1. Fe2RhCo (P4/mmm, #123): DFT (PBEsol) minimum optical phonon frequency ω_min at the Γ point (imaginary modes negative) 164.9 cm⁻¹
2. Ag2Se (Cmcm, #63), (100)-oriented surface, 6.9 Å film: HSE06@PBE theoretical energy band gap 1.92 eV; vs measured: bulk Ag2Se (P212121): band gap 0.08 eV (293 K)
3. CaZrS3 (Pnma, #62): MACE-MPA-0 (machine-learned potential) V/N 22.2 Å³ per atom
4. B11 TiCu, (100)-oriented surface, 9.4 Å film: DFT (PBE) work function Φ 3.61 eV
5. CoNiTe2 (P-3m1, #164), Sb_Te defect, 5.56% Sb: DFT (PBE) (remark: doubtful) average distance from the impurity site to the 6 nearest atoms 2.635 Å
6. Ga5AlN6 (Cm, #8), O_N defect (site 3 of 6), 1 in 18: SevenNet-l3i5 (machine-learned potential) substitution energy E_sub -1.30 eV
7. ZrNBr (Pmmn), sheet, 3 layers: r2SCAN+D3(BJ) EA 4.47 eV
8. AlInPSb (Pmm2, #25), P_Al^0 defect, 32-atom cell, from the pure elements: PBE+D3 (remark: doubtful: it includes the strain energy of another functional's geometry) E_form 1.80 eV